Crystal & Symmetry & Case & Functional & Remark & Result \\
\hline
zinc-blende indium phosphide & F$\bar{4}$3m & Cu$_{\mathrm{In}}$ center, net spin 1 μB at charge -1 and 0 μB at charge -2 & DD-r²SCAN & such values missed their lab check & emission FWHM at 0 K for electron capture in charge state -1 0.12 eV; PL band width W(0 K) for hole capture by the -2 state 0.11 eV \\
MgZn7Se8 & F-43m & K on Zn's site, an ordered alloy, on the 4b site with 4 Se neighbours at a mean 2.47 Å, in the growth that favours it most, with chemical potentials relative to the elements of -2.18 eV for K and -1.56 eV for Zn & r²SCAN with HSE06 band edges + a polaron self-interaction correction & not converged with the cell's size; not checked against measurements & ΔE$_{f}$(q = 0) with the Fermi energy at the VBM 2.25 eV \\